Computed values

Ti3HfC2N2 in Cmmm
functional: GFN1-xTB (tight binding)
volume per atom: 10.0 Å^3/atom

Zr2Sn2PtS10 in P-3m1
functional: r2SCAN+D3(BJ)
volume per atom: 21.9 Å^3/atom

Mn-Ga-Sn compound MnGaSn in I4mm, +0.5% biaxial strain in the (001) plane
functional: r2SCAN
volume per atom: 18.6 Å^3/atom

SrSbAsO6 in P312
functional: OFR2
volume per atom: 13.5 Å^3/atom

Ag2PbGeS2Se2 in C2
functional: PET-MAD-S 1.6 (machine-learned potential)
volume per atom: 24.5 Å^3/atom

anti-K2NiF4-type Ca4P2O
functional: PET-OMAD-S (machine-learned potential)
volume per atom: 21.1 Å^3/atom

MgLaCu2Al in I-4m2
functional: PET-OMat-S (machine-learned potential)
volume per atom: 20.0 Å^3/atom

ZnSiN2 in P3m1, +0.75% uniaxial strain along [11-20]
functional: r2SCAN
volume per atom: 10.5 Å^3/atom

Ti-W-Pt-Al compound TiW2Pt2Al3 in P4mm
functional: PBEsol
volume per atom: 15.0 Å^3/atom

Cu-In compound CuIn5 in P4/mmm
functional: PET-OMat-S (machine-learned potential)
volume per atom: 24.2 Å^3/atom

HgBe2SSe2 in P3m1
functional: MS-B86bl
volume per atom: 20.0 Å^3/atom

PrCo2B2 (praseodymium cobalt boride) in I4/mmm
functional: PBEsol+U
volume per atom: 12.5 Å^3/atom